Calculated properties

[LAK with a full core hole on r2SCAN geometries] amorphous Ga-Zn-O with Ga:Zn = 1:5, O atom (neighbours Zn at 2.00 Å (which has 4 O), Zn at 2.01 Å (4 O), Zn at 2.05 Å (4 O), Zn at 2.06 Å (4 O); 2.86 Å from the defect) at an O vacancy (charge +2; the missing O was bonded to 1 Ga and 3 Zn; nearest metals Zn at 2.2 Å, Zn at 2.4 Å, Zn at 2.8 Å, Ga at 2.9 Å and Ga at 3.1 Å), spectral broadening 1 eV, measured ZnO peak used as the energy calibration standard (remark: not checked against measurements; a learned potential made the glass; includes a lasting rearrangement of the glass): peak absorption cross section at the oxygen K edge (1st peak out of 3) = 0.72 Mb, O K-edge XAS peak cross-section (peak 2 of 3) = 1.11 Mb, maximum cross-section of the 3rd of 3 peaks in the O K-edge absorption spectrum = 0.46 Mb
[r²SCAN] hexagonal La2O3 (P-3m1), Ge on La's site next to Ge on La's site, charge -2, on the O site with 4 La at 2.37 to 2.45 Å: q_Bader(O) for one atom 4.6 Å from the defect center = -1.37 e, q_Bader(O) for one atom 4.9 Å from the defect center = -1.41 e, q_Bader(La) for one atom 4.9 Å from the defect center = 2.08 e, q_Bader(O) for one atom 5.2 Å from the defect center = -1.41 e, q_Bader(La) for one atom 5.9 Å from the defect center = 2.09 e, q_Bader(O) for one atom 6.2 Å from the defect center = -1.42 e
[r2SCAN ΔSCF on r2SCAN+rVV10 geometries] bare monoclinic HfO2(-111), N atom (in C2H6N; bonded to 2 C, and to Hf of the surface) of the adsorbed product of the step Sn(NMe2)4 → Sn(NMe2)3* + NMe2*, coverage 0.76 per nm² (remark: its lab check passed, but had no case like this; the product may have lower forms): N 1s core ionization energy (relative to the vacuum level of the surface with no adsorbate, calibrated using one experimental peak) = 402.13 eV
[HSE06-D3(BJ)//r2SCAN+rVV10] hydroxylated α-cristobalite SiO2(101) (single silanols, 4.9 OH/nm²), reaction O-SiH2(SiH3)* + NH3 → O-SiH2(NH2)* + SiH4 (co-reactant's ligand exchange; following O-H* + Si3H8 → O-SiH2(SiH3)* + SiH4; the grafted Si is bonded to one O of the surface), calculated in a cell of 1.63 square nanometers (remark: r2SCAN+rVV10 missed its lab check on barriers; a higher saddle may lie on the way): activation energy from the adsorbed state = 1.58 eV, energy of the transition state with respect to the infinitely separated reactants = 0.82 eV, backward activation energy from the adsorbed product complex = 1.61 eV
[RPBE//rev-vdW-DF2] OH on F-precovered Rh(111) (9.9 F/nm²), 1.01 nm² of surface per periodic cell (remark: the same calculation in rev-vdW-DF2 missed its lab check on clean surfaces): ΔE_f [H2O(g)/H2(g) reference] = 0.80 eV, adsorption energy difference from the bare surface (positive if weaker) = 0.26 eV
[r2SCAN on HSE06 geometries] ZrSiO4 (I41/amd), Al on Si's site next to interstitial H, charge +1, spin 1/2, about C1 symmetry, nucleus: O with 1 Si at 1.63 Å and 2 Zr at 2.13 to 2.34 Å, 2.68 Å from the atom with the most spin (remark: in a test radical the isotropic part was over 25% off the all-electron value): ¹⁷O isotropic hyperfine coupling constant = -12.7 MHz, A_dip(¹⁷O) (A∥ = A_iso + 2A_dip) = -13.4 MHz
[r2SCAN-D4//ωB97X-D3(BJ)] gas-phase ion-pair dissociation e⁻ + MgH(NiPr2) → Mg(NiPr2)⁺ (rearranged) + H⁻ + e⁻ (remark: not checked against measurements): thermochemical threshold E_th(0 K) = 8.70 eV
[r2SCAN+rVV10] bare Ru(0001), band of the C-C stretch of CH3 bonded to C (mixed with the rock of CH3 bonded to C; the highest in wavenumber of 4 such; 2 modes per cell) at the reacting site after the step SiH3(NiPr2) → SiH3* + NiPr2*, 1.0 nm² cell (remark: such values missed their lab check in r2SCAN+rVV10; the product may have lower forms): lowest harmonic frequency in the band = 1096 cm^-1, upper end of the band's harmonic frequency range = 1109 cm^-1
[binary-encounter-Bethe (BEB) theory on Hartree-Fock orbitals with an ωB97M-V threshold] gaseous IrOF3, name: trifluorooxoiridium (remark: not checked against measurements): total electron-impact ionization cross section at 12 eV = 0.00315 Å², total electron-impact ionization cross section at 15 eV = 0.162 Å²
[HSE] Ge4Se3S (P-1), interstitial W, an ordered alloy: shortest W–S bond length, q = -3 = 2.37 Å
[LAK on r2SCAN geometries] amorphous In-Ga-O with In:Ga = 2:1, O atom (bonded to 3 In and 1 Ga; 3.56 Å from the defect) at two interstitial H from a split H2 (charge 0; as one H on metal and a hydroxyl; the metals nearest to either H are In at 1.8 Å, Ga at 2.6 Å, In at 2.7 Å, In at 2.7 Å and In at 2.8 Å) (remark: such values missed their lab check; a learned potential made the glass; the sign means little, as η is near 1): C_Q (e²qQ/h) of ¹⁷O = 1.43 MHz
[HSE06-D3(BJ)//r2SCAN+rVV10] hydroxylated monoclinic ZrO2(001) with 7.5 bridging OH per nm², etch step *Zr + *OH + HI(g) → *Zr-I + H2O(g) (HI turning OH into H2O), computational cell spanning 1.07 nm² in the surface plane: position of the slab's lowest empty electronic level after the step and loss of any gaseous product (vacuum level set to zero) = -3.06 eV
[RPBE//r2SCAN+rVV10] α-AlF3 (11-20), reaction AlI* + 2 F* → Al vacancy + AlF2I(g) at a top Al atom (originally bonded to 5 F), simulation cell with a 1.39 nm² cross-section parallel to the surface (remark: not checked against measurements): E_des of the etch product = 1.94 eV
[rev-vdW-DF2] CH3OH adsorbed on the (111) face of iridium already covered with 1.9 cyclopentadienyl ligands per square nanometer, 1.61 nm² of surface per periodic cell (remark: this method missed its lab check on clean surfaces; the layer has a lower arrangement that the search missed): energy of adsorption (negative = exothermic) = -0.55 eV
[r2SCAN on HSE06 geometries] MgO, Rh(Mg) center, charge 0, spin 1/2, about D4h symmetry, nucleus: Mg with 6 O at 1.98 to 2.12 Å, 4.26 Å from the atom with the most spin, mean of 2 alike: ²⁵Mg quadrupolar coupling constant C_Q = -6.86 MHz, Voronoi spin population of the atom = 0.008 electrons
[r2SCAN on r2SCAN+rVV10 geometries] clean Ni(111) surface, surface Ni atom (bonded to H and 9 Ni, and to C of the adsorbate; level with the adsorbate-free surface's top heavy atom; one of 2 alike) beside the adsorbed product of the step ZnEt2 → ZnEt* + Et*, coverage = 1.20/nm2 (remark: the product may have lower forms): atoms-in-molecules (AIM) charge on Ni in the ground state = 0.10 e, Q_Bader of Ni (final state, incl. core-hole charge) = 0.24 e, Ni local magnetic moment (spin part, ground state) = 0.69 μB, local spin moment of Ni in the presence of the core hole = -0.04 μB
[transition-state theory on r2SCAN+rVV10] clean Ge(001)-(2×1) apart from the reaction site, reaction F* + H* → HF(g) (recombinative desorption) at neighbouring atoms of two dimers in one row (Ge-F and Ge-H), cell cross-section 2.56 nm² parallel to the surface (remark: this method missed its lab check on barriers): log10 of k in 1/s for the activated step at a temperature of 300 °C = -1.1, log10 of k in 1/s for the activated step at a temperature of 400 °C = 1.0, log10 of k in 1/s for the activated step at a temperature of 500 °C = 2.6
[r2SCAN molecular dynamics] free sheet of graphene, one impact of a neutral 15 eV Ar atom, normal incidence, aimed at a point 0.1 Å from the middle of the widest gap between the top atoms, trajectory passing 1.32 Å and 1.36 Å from two topmost C atoms, slab at 0 K (remark: one trajectory, not a mean): largest depth attained by Ar along the inward normal from the uppermost host atom (negative above it) = -1.19 Å, minimum projectile–C separation during the impact = 2.07 Å, peak recoil kinetic energy of any single C atom in the slab = 1.33 eV
[r2SCAN+rVV10] bare TiN(100), surface Ti atom (bonded to 5 N, and to Ga of the adsorbate; 0.1 Å below the adsorbate-free surface's top heavy atom) beside intact adsorbed GaCl3, coverage 0.86 per nm² (remark: partly dissociated, with a bond stretched by over 18%; at best metastable, as a reacted form is lower): smallest bond length d(Ti–N) = 2.04 Å, largest bonded Ti–N distance = 2.12 Å, r(Ti_surf–Ga_ads) = 2.98 Å
[HSE] substitutional C on an O site with added H near the amorphous SiO2/amorphous InGaZnO4 interface, 2.2 Å into the a-InGaZnO4 from interface 2 (remark: one site in one model; one charge is only metastable; the glass itself may hold the carrier; includes a wider rearrangement of the stack; an unsure charge correction; this method missed its lab check): Fermi level above the amorphous InGaZnO4 VBM at which charge states +3 and +2 have equal formation energy = 3.27 eV
[RPBE//r2SCAN+rVV10] clean (001) surface of GaAs in the β2(2×4) structure, neutral Se atom on As's site, cell cross-section 2.55 nm² parallel to the surface (remark: r2SCAN+rVV10 missed its lab check; the reference has a trapped carrier, so it depends on that one's depth): E_seg, 7th atomic layer → surface layer, negative if favorable = -0.39 eV, energy of segregation from the seventh to the fifth atomic layer, negative when favourable = -0.18 eV
[r2SCAN on a learned potential's geometries] added nitrogen atom in amorphous Ir45Ta55, mean of the per-cell values (remark: a learned potential made the glass): mean hop length along the easiest spanning path = 1.4 Å
[r2SCAN+rVV10//rev-vdW-DF2] reaction TaH2(NH3)Cp2* → TaH(NH3)Cp2* + H* on N-terminated ε-TaN(10-11) (remark: this method puts whole depositions too far uphill; an adsorbate's ring lies on the surface, and has nearly left its metal): reaction energy E_rxn, non-interacting separate adsorbates = -0.60 eV
[G0W0@ωB97X-D3(BJ)//ωB97X-D3(BJ)] gaseous Se(OEt)2, name: diethoxoselenium: binding energy of occupied level 7, counted from the highest, with levels of like energy grouped = 14.8 eV, binding energy of occupied level 8, counted from the highest, with levels of like energy grouped = 15.2 eV, binding energy of occupied level 9, counted from the highest, with levels of like energy grouped = 16.1 eV, binding energy of occupied level 10, counted from the highest, with levels of like energy grouped = 16.5 eV, binding energy of occupied level 11, counted from the highest, with levels of like energy grouped = 16.8 eV, binding energy of occupied level 12, counted from the highest, with levels of like energy grouped = 19.8 eV